Calculated properties

substoichiometric antipolar Pbca ZrO₂ missing 1.56% of its oxygen atoms, with the vacancies uncompensated, in its most stable orientation for a coherent match to the (111) plane of the polar polymorph under 0% biaxial strain, Zr₃₂O₆₃ supercell; PBEsol (remark: not checked against measurements); energy relative to the polar orthorhombic Pca2_1 film: -12.2 meV per formula unit
monoclinic (P21/c) ZrO2 with La on 6.25% of the cation sites and compensating vacancies on 1.56% of the O sites, clamped to the polar phase's (111) plane at 0% biaxial strain, in its own lowest orientation, one quasi-random Zr30La2O63 cell; r2SCAN (remark: not checked against measurements; the monoclinic phase is strongly distorted); energy relative to the polar orthorhombic Pca2_1 film: 60.3 meV per formula unit
antipolar orthorhombic (Pbca) ZrO2 with In on 6.25% of the cation sites and compensating vacancies on 1.56% of the O sites, clamped to the polar phase's (111) plane at 0% biaxial strain, in its own lowest orientation, one quasi-random Zr30In2O63 cell; HSE06 on r2SCAN+rVV10 geometries (remark: not checked against measurements); energy relative to the polar orthorhombic Pca2_1 film: -4.3 meV per formula unit
Sc-doped tetragonal (P42/nmc) HfO₂ with Sc on 12.5% of cation sites and compensating vacancies on 3.12% of O sites, εxx = εyy = 0% referred to the polar phase's (111) plane, this phase's own lowest-energy orientation, one SQS realization, Hf₂₈Sc₄O₆₂; r2SCAN+rVV10 (remark: this method missed its lab check; the tetragonal cell is distorted, and is tetragonal only on average); energy relative to the polar orthorhombic Pca2_1 film: 14.4 meV per formula unit
polar o-phase (Pca21) Hf₀.₅Zr₀.₅O₂ containing uncompensated O vacancies at a site concentration of 3.12%, εxx = εyy = +2% referred to the polar phase's (111) plane, this phase's own lowest-energy orientation, one SQS realization, Hf₁₆Zr₁₆O₆₂; HSE06 on r2SCAN+rVV10 geometries (remark: not checked against measurements); energy relative to the polar orthorhombic Pca2_1 film: 0.0 meV per formula unit
tetragonal (P42/nmc) Hf0.5Zr0.5O2 with Ba on 6.25% of the cation sites and compensating vacancies on 3.12% of the O sites, clamped to the polar phase's (001) plane at +2% biaxial strain, in its own lowest orientation, one quasi-random Hf15Zr15Ba2O62 cell; PBEsol (remark: the same calculation in r2SCAN+rVV10 missed its lab check; the tetragonal cell is distorted, and is tetragonal only on average); energy relative to the polar orthorhombic Pca2_1 film: 0.2 meV per formula unit
vacancy-compensated Lu-doped Pca2₁ HfO₂, Lu on 6.25% of cation sites and vacancies on 1.56% of O sites, εxx = εyy = +2% referred to the polar phase's (111) plane, this phase's own lowest-energy orientation, one SQS realization, Hf₃₀Lu₂O₆₃; r2SCAN (remark: not checked against measurements); energy relative to the polar orthorhombic Pca2_1 film: 0.0 meV per formula unit
Be-doped antipolar orthorhombic Pbca Hf₀.₅Zr₀.₅O₂ with 3.12% Be on the cation sites and 1.56% charge-compensating O vacancies on the O sites, εxx = εyy = 0% referred to the polar phase's (111) plane, this phase's own lowest-energy orientation, one SQS realization, Zr₁₆Hf₁₅BeO₆₃; r2SCAN+rVV10 (remark: not checked against measurements); energy relative to the polar orthorhombic Pca2_1 film: -4.9 meV per formula unit
tetragonal P42/nmc Hf₀.₅Zr₀.₅O₂, εxx = εyy = +1% referred to the polar phase's (101) plane, this phase's own lowest-energy orientation, one SQS realization, Hf₁₆Zr₁₆O₆₄; r2SCAN+rVV10 (remark: this method missed its lab check); energy relative to the polar orthorhombic Pca2_1 film: 50.2 meV per formula unit
monoclinic polymorph of ZrO₂ (space group P21/c), coherent with the (011) plane of the polar phase at +3% biaxial strain, in its own most stable orientation; r2SCAN+rVV10 (remark: not checked against measurements); energy relative to the polar orthorhombic Pca2_1 film: -19.5 meV per formula unit
In-doped tetragonal (P42/nmc) HfO₂ with In on 6.25% of cation sites and compensating vacancies on 1.56% of O sites, εxx = εyy = -2% referred to the polar phase's (001) plane, this phase's own lowest-energy orientation, one SQS realization, Hf₃₀In₂O₆₃; HSE06 on r2SCAN+rVV10 geometries (remark: the same calculation in r2SCAN+rVV10 missed its lab check; the tetragonal cell is distorted, and is tetragonal only on average); energy relative to the polar orthorhombic Pca2_1 film: 38.1 meV per formula unit
polar orthorhombic (Pca21) Hf0.5Zr0.5O2 with uncompensated vacancies on 1.56% of the O sites, clamped to the polar phase's (001) plane at +2% biaxial strain, in its own lowest orientation, one quasi-random Hf16Zr16O63 cell; r2SCAN (remark: not checked against measurements); energy relative to the polar orthorhombic Pca2_1 film: -10.2 meV per formula unit
P21/c HfO₂ with N substituting on 3.12% of anion sites, charge-balanced by O vacancies at 1.56% site concentration, in its most stable orientation for a coherent match to the (001) plane of the polar polymorph under -2% biaxial strain, Hf₃₂O₆₁N₂ supercell; LDA (remark: not checked against measurements); energy relative to the polar orthorhombic Pca2_1 film: -43.1 meV per formula unit
Ti-substituted Hf₀.₅Zr₀.₅O₂ (monoclinic, P21/c) with a Ti cation fraction of 12.5%, εxx = εyy = +2% referred to the polar phase's (111) plane, this phase's own lowest-energy orientation, one SQS realization, Hf₁₄Zr₁₄Ti₄O₆₄; HSE06 on r2SCAN+rVV10 geometries (remark: not checked against measurements); energy relative to the polar orthorhombic Pca2_1 film: -0.8 meV per formula unit
Hf₀.₅Zr₀.₅O₂:Al (12.5 cat%) in the monoclinic P21/c phase with compensating V_O on 3.12% of sites, εxx = εyy = 0% referred to the polar phase's (001) plane, this phase's own lowest-energy orientation, one SQS realization, Hf₁₄Zr₁₄Al₄O₆₂; HSE06 on r2SCAN+rVV10 geometries (remark: not checked against measurements; a more distorted form of the stress-free polar phase is lower); energy relative to the polar orthorhombic Pca2_1 film: -71.8 meV per formula unit
polar orthorhombic (Pca21) HfO2 with Y on 6.25% of the cation sites and compensating vacancies on 1.56% of the O sites, clamped to the polar phase's (111) plane at +2% biaxial strain, in its own lowest orientation, one quasi-random Hf30Y2O63 cell; LDA (remark: not checked against measurements); energy relative to the polar orthorhombic Pca2_1 film: 0.0 meV per formula unit
Y/Nb co-doped orthorhombic Pbcn HfO₂ with 6.25% Y and 6.25% Nb on the cation sites, εxx = εyy = 0% referred to the polar phase's (001) plane, this phase's own lowest-energy orientation, one SQS realization, Hf₂₈Y₂Nb₂O₆₄; PBEsol (remark: not checked against measurements); energy relative to the polar orthorhombic Pca2_1 film: 74.9 meV per formula unit
antipolar orthorhombic (Pbca) Hf0.5Zr0.5O2 with Ba on 3.12% of the cation sites and compensating vacancies on 1.56% of the O sites, clamped to the polar phase's (111) plane at -3% biaxial strain, in its own lowest orientation, one quasi-random Zr16Hf15BaO63 cell; PBEsol (remark: not checked against measurements); energy relative to the polar orthorhombic Pca2_1 film: -32.8 meV per formula unit
Ti-alloyed polar Pca2₁ HfO₂ with Ti on 12.5% of cation sites, εxx = εyy = 0% referred to the polar phase's (001) plane, this phase's own lowest-energy orientation, one SQS realization, Hf₂₈Ti₄O₆₄; LDA (remark: not checked against measurements); energy relative to the polar orthorhombic Pca2_1 film: 0.0 meV per formula unit
HfO₂:Ba (6.25 cat%) in the monoclinic P21/c phase with compensating V_O on 3.12% of sites, εxx = εyy = +2% referred to the polar phase's (111) plane, this phase's own lowest-energy orientation, one SQS realization, Hf₃₀Ba₂O₆₂; LDA (remark: not checked against measurements; the monoclinic phase is strongly distorted); energy relative to the polar orthorhombic Pca2_1 film: 47.6 meV per formula unit